NiH(tmeda)Cl adsorbed on Al-terminated NiAl(100), tmeda: tetramethylethylenediamine by rev-vdW-DF2 => minimum adsorbate–surface Ni–Al distance 2.36 Å, nearest-neighbour distance from adsorbate Ni to surface Ni 2.75 Å, minimum adsorbate–surface N–Al distance 2.23 Å, minimum adsorbate–surface Cl–Al distance 2.27 Å, minimum adsorbate–surface H–Al distance 1.70 Å, d_Ni–N of the adsorbed species 2.12 Å